Task: estimate the HSE06 + transition-state theory with a kT/h prefactor result for a germanium dangling bond with two Si back-bonds and one Ge back-bond near the SiO2/Si0.5Ge0.5(001) interface, Si0.5Ge0.5 relaxed (0.5 Å into the Si0.5Ge0.5 from interface 2, total charge 0, reaction: Ge-H + HCl → Ge-Cl + H2) (remark: one path at one site in one model; not checked against measurements).
Answer: log10 k_r (s⁻¹, ZPE-corrected, T = 125 °C) -0.9 and log10 k_r (s⁻¹, ZPE-corrected, T = 400 °C) 5.0

Q: What does HISS + transition-state theory with a kT/h prefactor give for an O vacancy near the interface of amorphous Al2O3 on ZnO(11-20) (5.5 Å into the ZnO from interface 1, total charge +2, reaction: H in the O vacancy + H on a nearby anion → the vacancy + H2) (remark: one path at one site in one model; not checked against measurements)?
A: The log10 k_r (s⁻¹, ZPE-corrected, T = 125 °C) is 7.1 and the log10 k_r (s⁻¹, ZPE-corrected, T = 400 °C) is 9.7.

Task: estimate the r2SCAN + transition-state theory with a kT/h prefactor result for an N vacancy near the interface of Si3N4 on the polar faces of Al0.25Ga0.75N (1.4 Å into the amorphous Si3N4 from interface 2, the N face, (000-1), of Al0.25Ga0.75N against Si3N4, total charge +1, reaction: the N vacancy + H2 → 2 H on its cations) (remark: one path at one site in one model; the bonds that change differ from those named; not checked against measurements).
Answer: log10 k_r (s⁻¹, ZPE-corrected, T = 125 °C) -0.5 and log10 k_r (s⁻¹, ZPE-corrected, T = 400 °C) 5.2

Task: estimate the HISS + transition-state theory with a kT/h prefactor result for a regular Si-O bond near the SiO2/Si(001) interface (0.7 Å into the amorphous SiO2 from interface 1, total charge 0, reaction: among the atoms of Si-O + HF, a step that breaks F-H and forms Si-F and O-H) (remark: one path at one site in one model; a more direct path may be much lower; not checked against measurements).
Answer: log10 k_r (s⁻¹, ZPE-corrected, T = 125 °C) 9.5 and log10 k_r (s⁻¹, ZPE-corrected, T = 400 °C) 11.1

Task: estimate the HSE06 + transition-state theory with a kT/h prefactor result for V_O defect in the interface region of a-HfO2 on a-SiO2, interface model 2 (1.0 Å into the amorphous HfO2 from interface 1, total charge 0, reaction: the O vacancy + H2 → 2 H on its cations) (remark: one path at one site in one model; the H2 is bound to the site; not checked against measurements).
Answer: log10 k_r (s⁻¹, ZPE-corrected, T = 125 °C) -4.1 and log10 k_r (s⁻¹, ZPE-corrected, T = 400 °C) 3.1

Task: estimate the r2SCAN+rVV10 + transition-state theory with a kT/h prefactor result for a dangling bond on an As atom bonded to two Ga and one As, near the interface of Al2O3 deposited on the As-terminated GaAs(001) surface (1.6 Å into the GaAs from interface 2, the lower As-terminated (001) face of GaAs against Al2O3, total charge 0, reaction: As• + NH3 → As-NH2 + H) (remark: one path at one site in one model; the released atom ends up bonded, not free; an end point may not be fully relaxed; the bonds that change differ from those named; more than one step, with one saddle converged; not checked against measurements).
Answer: log10 k_r (s⁻¹, ZPE-corrected, T = 125 °C) 1.4 and log10 k_r (s⁻¹, ZPE-corrected, T = 400 °C) 6.4

Q: What does HISS + transition-state theory with a kT/h prefactor give for V_O near the GeO2/Ge(001) interface, model 2 (1.5 Å into the Ge from interface 1, total charge 0, reaction: Ge-Ge + H2O → Ge-OH + H-Ge) (remark: one path at one site in one model; the products have a lower arrangement; not checked against measurements)?
A: The log10 k_r (s⁻¹, ZPE-corrected, T = 125 °C) is 3.5 and the log10 k_r (s⁻¹, ZPE-corrected, T = 400 °C) is 7.6.

Q: What does HISS + transition-state theory with a kT/h prefactor give for a regular Si–O bond near the a-SiO2/β-Ga2O3(-201) interface (1.7 Å into the amorphous SiO2 from interface 1, total charge 0, reaction: Si-O + H2 → Si-H + H-O) (remark: one path at one site in one model; the bonds that change differ from those named; an end point may not be fully relaxed; more than one step, with one saddle converged; not checked against measurements)?
A: The log10 k_r (s⁻¹, ZPE-corrected, T = 125 °C) is -7.6 and the log10 k_r (s⁻¹, ZPE-corrected, T = 400 °C) is 1.0.

Task: estimate the HISS + transition-state theory with a kT/h prefactor result for an N vacancy in the interfacial region of pseudomorphic Al0.25Ga0.75N on GaN(0001) (6.0 Å into the Al0.25Ga0.75N from interface 1, the Ga face, (0001), of GaN against Al0.25Ga0.75N, total charge +1, reaction: the N vacancy + H2 → 2 H on its cations) (remark: one path at one site in one model; the H2 is bound to the site; not checked against measurements).
Answer: log10 k_r (s⁻¹, ZPE-corrected, T = 125 °C) -12.7 and log10 k_r (s⁻¹, ZPE-corrected, T = 400 °C) -2.0

Q: What does HSE06 + transition-state theory with a kT/h prefactor give for an O vacancy near the o-Hf0.5Zr0.5O2(100)/a-Al2O3 interface (0.1 Å into the orthorhombic Hf0.5Zr0.5O2 from interface 2, total charge +1, reaction: H in the O vacancy → the vacancy + H on a nearby anion) (remark: one path at one site in one model; the products have a lower arrangement; not checked against measurements)?
A: The log10 k_r (s⁻¹, ZPE-corrected, T = 125 °C) is 7.7 and the log10 k_r (s⁻¹, ZPE-corrected, T = 400 °C) is 10.0.